Within PBEsol, the indium copper oxide InCu$_7$O$_4$ (C2/m) is found to have an E$_{form}$ of -0.40 eV atom⁻¹.